Relaxed structures from a DFT study of Sn on P's site in InAl3P4 (P-43m)

They can include metastable forms and reference structures, such as a clean host or a free molecule. Learned potentials proposed many of the starting structures, and made any amorphous part.

A periodic cell (Al18In6P23Sn, charge +2, net moment 1 μB), relaxed in DD-RSH-CAM:
48
Lattice="-5.5794 -5.5794 5.5794 -5.5794 5.5794 5.5794 -5.5794 0 -11.1589" pbc="T T T"
P -7.073 -1.471 -9.625
P -7.152 1.418 -6.943
Al -8.136 -2.659 -5.822
In -5.524 0.053 -5.588
Al -8.412 2.776 -5.517
P -6.991 -1.43 -4.146
P -9.703 1.42 -4.126
Sn -9.517 -3.905 -3.922
Al -8.355 -0.001 -2.808
Al -2.786 -0.015 -2.798
Al -5.536 2.732 -2.779
Al -11.094 2.772 -2.829
Al -11.479 -2.687 -2.632
P -12.52 1.425 -1.553
P -7.056 -4.094 -1.5
P -9.705 -1.494 -1.514
P -4.111 -1.456 -1.458
P -7.032 1.442 -1.462
P -15.228 -1.428 -1.446
P -9.709 4.063 -1.399
Al -8.376 -2.777 -0.004
In -11.121 0.015 -0.006
In -5.579 -0.005 -0.008
Al -8.341 2.741 0.035
P -12.513 -1.537 1.409
P -7.052 -1.442 1.441
P -4.148 1.482 1.443
P -9.649 -4.12 1.456
P -9.688 1.44 1.473
P -7.03 4.124 1.459
Al -5.593 -2.756 2.756
Al -8.359 0.001 2.799
Al -2.849 0.044 2.777
Al -11.125 2.802 2.762
Al -5.588 2.795 2.797
Al -13.703 -0.313 2.976
P -7.069 -4.048 4.107
P -9.711 -1.451 4.102
P -4.141 -1.438 4.088
P -7.031 1.462 4.131
In -5.864 5.355 5.355
Al -8.424 -2.757 5.587
In -11.157 -0.02 5.572
In -5.584 -0.004 5.578
Al -8.377 2.782 5.57
P -7.123 -1.394 7.016
P -9.75 1.491 7.012
Al -8.409 0.073 8.333

A periodic cell (Al18In6P23Sn, charge +1), relaxed in DD-RSH-CAM with forces of up to 0.13 eV/Å left:
48
Lattice="-5.5794 -5.5794 5.5794 -5.5794 5.5794 5.5794 -5.5794 0 -11.1589" pbc="T T T"
P -7.086 -1.474 -9.624
P -7.128 1.451 -6.978
Al -8.239 -2.638 -5.792
In -5.528 0.05 -5.608
Al -8.389 2.778 -5.519
P -7 -1.413 -4.165
P -9.708 1.432 -4.127
Sn -9.562 -3.986 -3.996
Al -5.586 -2.779 -2.813
Al -8.356 -0.003 -2.811
Al -2.794 -0.005 -2.81
Al -5.542 2.735 -2.788
Al -11.103 2.774 -2.802
Al -11.45 -2.683 -2.728
P -7.05 -4.124 -1.49
P -9.721 -1.485 -1.525
P -4.12 -1.453 -1.469
P -7.036 1.446 -1.457
P -12.55 1.459 -1.521
P -15.231 -1.423 -1.437
P -9.698 4.042 -1.379
Al -8.372 -2.782 -0.036
In -11.146 0.004 -0.009
In -5.583 -0.003 -0.011
Al -8.355 2.736 0.046
P -9.653 -4.11 1.44
P -12.52 -1.538 1.431
P -7.069 -1.435 1.433
P -4.153 1.501 1.427
P -9.711 1.44 1.479
P -7.031 4.125 1.463
Al -5.6 -2.737 2.752
Al -8.377 0.006 2.796
Al -2.843 0.075 2.764
Al -5.589 2.807 2.8
Al -13.832 -0.251 2.881
P -4.153 -1.382 4.047
P -7.074 -4.042 4.106
P -9.724 -1.444 4.102
P -7.048 1.478 4.124
In -5.876 5.357 5.366
Al -8.426 -2.734 5.58
In -11.175 0 5.566
In -5.592 0.011 5.57
Al -8.398 2.786 5.577
P -7.154 -1.35 7.01
P -9.765 1.489 7.023
Al -8.413 0.1 8.357

A periodic cell (Al18In6P23Sn, charge -1), relaxed in DD-RSH-CAM with forces of up to 0.25 eV/Å left:
48
Lattice="-5.5794 -5.5794 5.5794 -5.5794 5.5794 5.5794 -5.5794 0 -11.1589" pbc="T T T"
P -7.084 1.468 -7.013
Al -8.279 -2.677 -5.695
In -11.145 -0.018 -5.574
In -5.546 0.036 -5.625
Al -8.391 2.786 -5.568
Sn -9.676 -4.098 -4.099
P -6.985 -1.397 -4.142
P -9.7 1.452 -4.126
Al -5.594 -2.782 -2.789
Al -8.37 -0.003 -2.795
Al -2.793 -0.011 -2.817
Al -5.546 2.749 -2.799
Al -11.145 2.786 -2.817
Al -11.269 -2.676 -2.702
P -4.118 -1.466 -1.467
P -7.032 1.446 -1.459
P -12.575 1.466 -1.494
P -6.997 -4.133 -1.413
P -9.716 -1.396 -1.408
P -9.69 4.05 -1.41
Al -8.366 -2.776 -0.012
In -11.178 0.039 0.046
In -5.572 -0.014 -0.018
Al -8.371 2.743 0.031
P -9.672 -4.129 1.432
P -4.121 1.461 1.407
P -12.569 -1.519 1.465
P -7.039 -1.442 1.451
P -9.703 1.453 1.505
P -7.033 4.097 1.457
Al -2.781 0.034 2.736
Al -5.594 -2.776 2.789
Al -8.368 -0.007 2.804
Al -5.572 2.757 2.771
Al -13.856 -0.122 2.886
P -4.116 -1.396 4.05
P -7.075 -4.125 4.074
P -9.701 -1.464 4.12
P -7.032 1.444 4.128
P -4.127 4.076 4.078
In -5.643 5.511 5.498
Al -8.358 -2.784 5.563
In -11.139 -0.013 5.608
Al -8.385 2.767 5.581
P -7.098 -1.396 7.035
P -7.071 4.085 7.021
P -9.724 1.468 7.052
Al -8.402 0.033 8.385

A periodic cell (Al18In6P23Sn, net moment 1 μB), relaxed in DD-RSH-CAM with forces of up to 0.12 eV/Å left:
48
Lattice="-5.5794 -5.5794 5.5794 -5.5794 5.5794 5.5794 -5.5794 0 -11.1589" pbc="T T T"
P -7.063 -1.482 -9.663
P -7.106 1.452 -6.99
Al -8.263 -2.673 -5.757
In -11.151 -0.007 -5.576
In -5.534 0.038 -5.606
Al -8.378 2.785 -5.537
P -7 -1.419 -4.16
Sn -9.634 -4.075 -4.071
P -9.69 1.437 -4.126
Al -5.594 -2.784 -2.796
Al -8.358 -0.013 -2.799
Al -2.785 -0.014 -2.807
Al -5.534 2.735 -2.794
Al -11.106 2.778 -2.808
Al -11.362 -2.692 -2.715
P -15.249 -1.464 -1.464
P -4.116 -1.465 -1.468
P -9.721 -1.45 -1.467
P -7.029 1.443 -1.46
P -12.548 1.46 -1.511
P -7.012 -4.141 -1.443
P -9.687 4.046 -1.387
Al -8.362 -2.783 -0.029
In -11.149 0.018 0.019
In -5.575 -0.013 -0.013
Al -8.36 2.731 0.041
P -9.648 -4.125 1.439
P -7.051 -1.444 1.444
P -4.141 1.486 1.421
P -12.533 -1.527 1.455
P -9.705 1.446 1.502
P -7.03 4.107 1.458
Al -2.81 0.057 2.747
Al -5.59 -2.757 2.77
Al -8.366 -0.002 2.803
Al -5.579 2.79 2.793
Al -13.835 -0.187 2.891
P -4.129 -1.387 4.044
P -7.075 -4.077 4.087
P -9.709 -1.456 4.111
P -7.031 1.458 4.13
In -5.743 5.459 5.448
Al -8.392 -2.759 5.573
In -11.143 -0.007 5.596
Al -8.375 2.785 5.58
P -7.123 -1.379 7.025
P -9.726 1.485 7.04
Al -8.398 0.065 8.374

A periodic cell (Al18In6P23Sn, charge +5), relaxed in DD-RSH-CAM:
48
Lattice="-5.5794 -5.5794 5.5794 -5.5794 5.5794 5.5794 -5.5794 0 -11.1589" pbc="T T T"
P -7.066 -1.464 -9.663
P -7.151 1.373 -7.001
Al -8.03 -2.427 -6.103
In -5.48 0.093 -5.661
Al -8.46 2.748 -5.568
P -9.727 1.409 -4.154
P -7.055 -1.503 -4.132
Sn -8.892 -3.308 -3.324
Al -11.137 2.752 -2.886
Al -2.772 -0.041 -2.771
Al -8.378 0.072 -2.808
Al -5.553 2.71 -2.778
Al -11.695 -2.433 -2.451
P -12.581 1.393 -1.576
P -7.084 -4.123 -1.514
P -15.241 -1.457 -1.488
P -9.711 -1.509 -1.494
P -4.121 -1.47 -1.467
P -7.037 1.429 -1.464
P -9.767 4.003 -1.407
In -5.592 -0.039 -0.025
Al -8.342 2.716 0.026
Al -8.395 -2.827 0.088
In -11.24 0.097 0.086
P -12.558 -1.582 1.381
P -7.058 -1.466 1.427
P -4.188 1.471 1.405
P -9.689 -4.181 1.5
P -9.651 1.396 1.457
P -7.071 4.102 1.451
Al -5.627 -2.805 2.732
Al -2.882 0.035 2.683
Al -8.339 -0.04 2.802
Al -11.046 2.754 2.764
Al -5.599 2.774 2.77
Al -13.572 -0.527 3.153
P -4.212 -1.402 4.033
P -7.06 -4.077 4.108
P -9.71 -1.483 4.064
P -7.051 1.461 4.093
In -5.804 5.367 5.354
In -5.617 0.03 5.546
Al -8.364 2.781 5.539
Al -8.444 -2.816 5.555
In -11.059 -0.145 5.663
P -7.138 -1.397 6.953
P -9.751 1.515 6.977
Al -8.476 0.048 8.282

A periodic cell (Al18In6P23Sn, charge +4, net moment 1 μB), relaxed in DD-RSH-CAM:
48
Lattice="-5.5794 -5.5794 5.5794 -5.5794 5.5794 5.5794 -5.5794 0 -11.1589" pbc="T T T"
P -7.074 -1.464 -9.653
P -7.167 1.383 -6.958
Al -8.112 -2.543 -5.873
In -5.492 0.094 -5.616
Al -8.469 2.755 -5.549
P -6.969 -1.401 -4.149
P -9.74 1.421 -4.133
Sn -9.123 -3.535 -3.409
Al -11.151 2.757 -2.85
Al -2.778 -0.021 -2.784
Al -8.338 0.065 -2.838
Al -5.53 2.714 -2.796
Al -11.633 -2.536 -2.492
P -7.135 -4.095 -1.609
P -9.676 -1.499 -1.553
P -4.118 -1.472 -1.481
P -15.247 -1.441 -1.475
P -12.602 1.418 -1.549
P -7.023 1.448 -1.47
P -9.766 4.016 -1.389
Al -8.379 -2.79 0.031
In -5.572 -0.018 -0.032
In -11.201 0.059 0.01
Al -8.347 2.713 0.027
P -12.54 -1.571 1.369
P -7.041 -1.453 1.415
P -9.67 1.391 1.445
P -4.165 1.47 1.427
P -7.068 4.11 1.446
P -9.642 -4.134 1.465
Al -5.615 -2.781 2.748
Al -2.873 0.022 2.736
Al -11.078 2.793 2.714
Al -8.338 -0.026 2.789
Al -5.593 2.785 2.773
Al -13.565 -0.561 3.158
P -7.063 -4.065 4.111
P -9.708 -1.469 4.067
P -4.175 -1.439 4.078
P -7.044 1.464 4.097
In -5.817 5.377 5.371
In -5.601 0.019 5.546
Al -8.367 2.786 5.54
Al -8.437 -2.795 5.572
In -11.095 -0.111 5.626
P -7.119 -1.4 6.976
P -9.759 1.512 6.978
Al -8.458 0.054 8.297

A periodic cell (Al18In6P23Sn, charge +1, net moment 2 μB), relaxed in DD-RSH-CAM:
48
Lattice="-5.5794 -5.5794 5.5794 -5.5794 5.5794 5.5794 -5.5794 0 -11.1589" pbc="T T T"
P -7.133 1.433 -6.961
Al -8.148 -2.684 -5.784
In -11.161 -0.01 -5.573
In -5.545 0.042 -5.591
Al -8.414 2.785 -5.541
Sn -9.677 -4.032 -4.079
P -6.998 -1.431 -4.136
P -9.702 1.433 -4.127
Al -8.371 -0.006 -2.799
Al -2.792 -0.015 -2.803
Al -5.542 2.744 -2.784
Al -11.11 2.788 -2.836
Al -11.4 -2.683 -2.638
P -7.018 -4.098 -1.453
P -9.718 -1.452 -1.462
P -4.116 -1.455 -1.456
P -12.521 1.429 -1.543
P -7.038 1.445 -1.466
P -9.701 4.093 -1.429
Al -8.379 -2.775 -0.003
In -11.123 0.029 0.019
In -5.582 -0.005 -0.009
Al -8.348 2.76 0.02
P -9.665 -4.125 1.45
P -12.535 -1.522 1.421
P -7.046 -1.448 1.448
P -4.135 1.467 1.434
P -1.495 -1.479 1.491
P -9.682 1.46 1.483
P -7.031 4.119 1.457
Al -5.595 -2.768 2.777
Al -8.357 0.001 2.799
Al -2.824 0.03 2.769
Al -11.134 2.803 2.777
Al -5.585 2.776 2.782
Al -13.718 -0.217 2.944
P -7.077 -4.085 4.093
P -9.703 -1.455 4.109
P -4.128 -1.441 4.097
P -7.03 1.455 4.134
In -5.75 5.443 5.435
Al -8.397 -2.771 5.58
In -11.143 -0.016 5.589
Al -8.382 2.778 5.574
P -7.112 -1.401 7.031
P -9.737 1.486 7.033
Al -8.411 0.051 8.354
P -9.683 -1.465 9.682

A periodic cell (Al18In6P23Sn, charge +3, net moment 2 μB), relaxed in DD-RSH-CAM:
48
Lattice="-5.5794 -5.5794 5.5794 -5.5794 5.5794 5.5794 -5.5794 0 -11.1589" pbc="T T T"
P -7.06 -1.468 -9.648
P -7.106 1.411 -6.991
Al -8.135 -2.535 -5.902
In -5.524 0.045 -5.591
Al -8.406 2.758 -5.547
P -7.025 -1.45 -4.12
P -9.709 1.43 -4.135
Sn -9.313 -3.805 -3.718
Al -8.366 0.032 -2.802
Al -2.779 -0.022 -2.788
Al -5.534 2.722 -2.772
Al -11.124 2.757 -2.832
Al -11.505 -2.539 -2.566
P -7.096 -4.102 -1.529
P -15.222 -1.454 -1.472
P -9.687 -1.471 -1.481
P -4.118 -1.462 -1.467
P -12.578 1.422 -1.53
P -7.032 1.441 -1.458
P -9.741 4.018 -1.376
Al -8.382 -2.8 0.024
In -11.159 0.039 0.024
In -5.583 -0.02 -0.015
Al -8.338 2.724 0.046
P -12.521 -1.562 1.402
P -7.055 -1.453 1.436
P -4.155 1.475 1.424
P -9.663 -4.144 1.471
P -9.68 1.424 1.478
P -7.04 4.122 1.456
Al -5.605 -2.775 2.741
Al -2.839 0.05 2.734
Al -8.354 -0.017 2.802
Al -11.113 2.781 2.765
Al -5.588 2.786 2.777
Al -13.697 -0.412 3.025
P -4.174 -1.4 4.049
P -7.051 -4.065 4.116
P -9.708 -1.461 4.097
P -7.042 1.47 4.109
In -5.811 5.354 5.354
Al -8.423 -2.778 5.577
In -11.152 -0.045 5.574
In -5.593 0.028 5.561
Al -8.378 2.783 5.556
P -7.118 -1.383 6.987
P -9.758 1.491 6.991
Al -8.436 0.064 8.314

A periodic cell (Al18In6P23Sn, charge +2, net moment 3 μB), relaxed in DD-RSH-CAM:
48
Lattice="-5.5794 -5.5794 5.5794 -5.5794 5.5794 5.5794 -5.5794 0 -11.1589" pbc="T T T"
P -7.102 1.429 -7.001
Al -8.157 -2.539 -5.865
In -5.554 0.038 -5.577
Al -8.415 2.783 -5.561
P -7.037 -1.442 -4.117
P -9.718 1.451 -4.137
Sn -9.634 -4.041 -4.046
Al -8.384 0.03 -2.806
Al -2.799 -0.015 -2.808
Al -11.143 2.786 -2.837
Al -5.56 2.753 -2.781
Al -11.452 -2.541 -2.57
P -7.038 -4.103 -1.459
P -4.13 -1.451 -1.473
P -9.695 -1.444 -1.46
P -12.581 1.438 -1.513
P -7.047 1.452 -1.469
P -9.741 4.067 -1.407
Al -8.383 -2.794 0.012
In -11.147 0.041 0.024
In -5.595 -0.01 -0.022
Al -8.356 2.752 0.024
P -12.563 -1.511 1.415
P -7.061 -1.443 1.437
P -4.157 1.478 1.413
P -7.046 4.124 1.446
P -9.688 -4.124 1.46
P -1.497 -1.469 1.474
P -9.689 1.452 1.478
Al -5.615 -2.777 2.747
Al -2.83 0.051 2.723
Al -8.369 -0.007 2.797
Al -11.14 2.786 2.776
Al -5.604 2.78 2.765
Al -13.721 -0.273 3.014
P -4.174 -1.394 4.047
P -7.075 -4.086 4.087
P -9.717 -1.452 4.103
P -7.053 1.468 4.113
In -5.738 5.444 5.416
Al -8.414 -2.782 5.558
In -11.148 -0.018 5.589
In -5.597 0.031 5.565
Al -8.394 2.789 5.553
P -7.113 -1.391 6.993
P -9.738 1.491 7.017
Al -8.432 0.054 8.34
P -9.684 -1.474 9.664
